Calculated properties

pristine RuAl(110), C atom (bonded to 3 H and N; one of 8 alike) of intact adsorbed Zr(NMe2)4, coverage 1.00 per nm²
functional: r2SCAN ΔSCF on r2SCAN+rVV10 geometries
remark: not checked against measurements
core-level C 1s binding-energy shift (relative to C bonded to 3 H and N in gaseous Zr(NMe2)4, after adding the adsorbate-free surface's work function): -0.60 eV
initial-state part of the C 1s shift (relative to C bonded to 3 H and N in gaseous Zr(NMe2)4, after adding the adsorbate-free surface's work function): 1.59 eV
final-state (screening) part of the C 1s shift (relative to C bonded to 3 H and N in gaseous Zr(NMe2)4, after adding the adsorbate-free surface's work function): -2.19 eV

C14 TaCr2, r2SCAN structure
functional: PBEsol
mean Fermi velocity: 2.52 ×10⁵ m/s

Al substituting for Ni at the Σ11 (113)[1-10] symmetric tilt grain boundary in fluorite NiSi2, most stable site, one solute atom per 0.72 nm²
functional: r²SCAN
shortest Al-Si distance from the solute: 2.50 Å
Bader charge of the Al solute: 1.98 e
Voronoi volume of the Al solute: 15.0 Å³

theta-CuAl2 in I4/mcm, vacancy of Cu
functional: r²SCAN
remark: not checked against measurements
lowest principal value of the elastic dipole (positive if it expands the crystal): -4.7 eV
middle principal value of the elastic dipole (positive if it expands the crystal): -3.9 eV
highest principal value of the elastic dipole (positive if it expands the crystal): -3.9 eV

gas-phase protolysis Cu(iPr-amd) + N2H4 → Cu(NH2NH) + HiPr-amd, HiPr-amd: N,N'-diisopropylacetamidine, iPr-amd: N,N'-diisopropylacetamidinate
functional: transition-state theory with Eckart tunneling on PBE0-D3(BJ)//ωB97X-D3(BJ)
remark: the same calculation in ωB97M-V missed its lab check on rates; in ωB97M-V at 300 °C it's limited by the products' separation, so only an upper bound; overstated, as the saddle lies below the reactants; the pair may be trapped as a complex
log10 of the rate constant in cm³ molecule⁻¹ s⁻¹ (100 °C, high-pressure limit): -18.0
log10 of the rate constant in cm³ molecule⁻¹ s⁻¹ (200 °C, high-pressure limit): -15.9
log10 of the rate constant in cm³ molecule⁻¹ s⁻¹ (300 °C, high-pressure limit): -14.5
log10 of the rate constant in cm³ molecule⁻¹ s⁻¹ (400 °C, high-pressure limit): -13.5

Be + Kr system (two neutral atoms in free space), lowest electronic state found, spin-unrestricted
functional: scalar-relativistic r2SCAN
net number of unpaired spins (0.8 Å apart): 0.00
net number of unpaired spins (0.9 Å apart): 0.00
net number of unpaired spins (1 Å apart): 0.00
net number of unpaired spins (1.1 Å apart): 0.00
net number of unpaired spins (1.2 Å apart): 0.00
net number of unpaired spins (1.3 Å apart): 0.00

an N vacancy near the interface of Si3N4 on the polar faces of Al0.25Ga0.75N, 1.2 Å into the amorphous Si3N4 from interface 1, the metal face, (0001), of Al0.25Ga0.75N against Si3N4, at a site bonded to 1 Ga + 2 Si
functional: HSE06
remark: one site in one model; this method missed its lab check
isotropic Si-29 hyperfine coupling of the atom with the most spin (charge state +2): -255.0 MHz

sublimation Al2(C5H8N3)2(Me)4(s) → Al2(C5H8N3)2(Me)4(g) (C5H8N3 has SMILES C1CN2CC[N-]C2=N1), molecular crystal, space group P-1, 2 formula units per primitive cell, an ordered model of a disordered crystal
functional: rev-vdW-DF2
remark: this method missed its lab check on differences between like compounds; this functional's sublimation energies depend on the pseudopotentials
static sublimation energy (no vibrations): 152.9 kJ/mol
sublimation enthalpy at 298 K (estimated as the static energy minus 2RT): 148.0 kJ/mol
energy to separate the crystal into unrelaxed molecules: 161.9 kJ/mol
energy change of a free molecule on relaxing from its shape in the crystal: -8.9 kJ/mol